DFT results

Zr2Se3 (R-3, No. 148) was studied in r2SCAN, where its formation energy per atom equals -1.57 eV per atom.

Within SG4, a neutral Ag vacancy (site 7 of 7) in Ag14GaSn (Amm2, No. 38) (32-atom cell) is found to have a DOS near EF (about ±0.4 eV) of 0.294 states/eV per atom.